Simulation summary

Calculations on Re<sub>2</sub>MoS<sub>5</sub>Te [Cm] with BEEF-vdW yield a mean density of states in a window of roughly ±0.4 eV centred on E<sub>F</sub> of 0.461 states/eV per atom. With r²SCAN+rVV10, we obtain for NbTe<sub>2</sub> [P6<sub>3</sub>/mmc] a mean density of states in a window of roughly ±0.4 eV centred on E<sub>F</sub> of 0.631 states/eV per atom.